rev-vdW-DF2 run on TaPt₂Se₂S₃Te (Cm, no. 8) finished: calculated bandgap energy = 0.00 eV
r2SCAN run on TaNb₂Al (P4/mmm, no. 123), (110) facet, 7.2 Å thick film finished: electronic DOS in a window of about ±0.2 eV centered on the Fermi energy = 1.101 states/eV per atom